First-principles data

With r²SCAN+rVV10, we obtain for the (110) surface of TaMoNiAl (F-43m) (4.3 Å film) a γ_surf of 2.4 J/m².
Calculations on monoclinic Ga₂Co₄Ca₃ (010) (C2/m) (6.1 Å thick) with HSE06 (remark: doubtful: it includes the strain energy of another functional's geometry) yield a γ_surf of 1.0 J/m².
Calculations on the (110) surface of Ti4MnRh3 (P4/mmm) (8.4 Å film) with r2SCAN yield a γ_surf of 2.2 J/m².
Calculations on the (010) surface of NbPd2 (Immm) (5.9 Å film) with HSE03 (remark: doubtful: it includes the strain energy of another functional's geometry) yield a γ_surf of 2.4 J/m².
Calculations on tetragonal InRh₅Sc₄ (110) (P4/mmm) (9.1 Å thick) with PBEsol yield a γ_surf of 1.7 J/m².
Calculations on tetragonal CoScC₂ (100) (P4/nmm) (5.0 Å thick) with MACE-MPA-0 (machine-learned potential) yield a γ_surf of 2.1 J/m².
Calculations on hexagonal AlTaTi (10-10) (P6₃/mmc) (11.8 Å thick) with LDA (remark: doubtful: it includes the strain energy of another functional's geometry) yield a γ_surf of 2.8 J/m².
Calculations on monoclinic Na₃Fr₂Br₅ (100) (C2/m) (13.2 Å thick) with r²SCAN+rVV10 (remark: doubtful: it includes the strain energy of another functional's geometry) yield a γ_surf of 0.3 J/m².
With PBEsol, we obtain for tetragonal WAs (110) (I4₁md) (3.5 Å thick) a γ_surf of 1.6 J/m².
Calculations on tetragonal CuAg₂SbTe₄ (100) (I-42m) (9.3 Å thick) with HSE06 (remark: doubtful: it includes the strain energy of another functional's geometry) yield a γ_surf of 0.4 J/m².
With r2SCAN, we obtain for MgZn2-type Ni₂U (10-10) (4.2 Å thick) (remark: doubtful: it includes the strain energy of another functional's geometry) a γ_surf of 1.9 J/m².
Calculations on tetragonal Ga₄CuCo₅ (101) (P4/mmm) (11.1 Å thick) with PBEsol yield a γ_surf of 2.5 J/m².
With r2SCAN, we obtain for tetragonal Ir₈Nb (100) (I4/mmm) (8.2 Å thick) a γ_surf of 3.2 J/m².
Calculations on orthorhombic VIn₂O₅ (001) (Cmcm) (10.3 Å thick) with r²SCAN+D3(BJ)-ATM yield a γ_surf of 0.8 J/m².
With PBEsol+D3(BJ), we obtain for orthorhombic HgCdS₂ (010) (Pmc2₁) (14.3 Å thick) (remark: doubtful: it includes the strain energy of another functional's geometry) a γ_surf of 0.5 J/m².
Calculations on orthorhombic CdMgTe₂ (100) (Pmn2₁) (11.4 Å thick) with vdW-DF-cx (remark: doubtful: it includes the strain energy of another functional's geometry) yield a γ_surf of 0.4 J/m².